Ti2V3Rh in R-3m
functional: r²SCAN+D3(BJ)-ATM
formation energy per atom: -0.30 eV/atom

CuZr4 in C2/m
functional: r2SCAN
formation energy per atom: -0.03 eV/atom